Simulation summary

Al4SbAs3 [Pmm2] / r²SCAN / theoretical band-gap energy 1.15 eV
VPbO2Se [P4/mmm, No. 123] / LDA / density of states within about 0.2 eV of the Fermi energy 0.418 states/eV per atom / spin polarization around the Fermi energy 64.22 % / maximum local spin moment 1.156 Bohr magnetons
ScB3N4 [Imm2, No. 44] / rev-vdW-DF2 / density of states within about 0.2 eV of the Fermi energy 0.182 states/eV per atom
Nb3HfO8 [C2/m, No. 12] / SCAN / theoretical band-gap energy 0.00 eV
W4ZrC5 [P-6m2, No. 187], lattice fixed to that of NbW4C5 / GGA-PBEsol / density of states within about 0.2 eV of the Fermi energy 0.336 states/eV per atom
GaLiAsCl [I2_12_12_1, No. 24] / rSCAN / direction-averaged hole mass m_h (harmonic mean) 0.760 mₑ
Pb4As2O [I4/mmm] / GGA-PBEsol / average volume per atom 25.3 Å3/atom
Sr3MgPtO6 [R-3c], +0.8% uniaxial strain along [1-100] / LDA / length of lattice vector a 9.528 Å / lattice parameter c 11.00 Å / mass density 6.699 g/cm³ / average nearest-neighbor distance ⟨d_NN⟩ 2.137 Å / minimum first-shell distance around Mg 2.138 Å / maximum distance from Mg to its first-shell neighbors 2.144 Å [expt.: unstrained Sr3MgPtO6 (K4CdCl6 type, R-3c): a = 9.648, c = 11.117 Å (powder, X-ray Rietveld refinement)]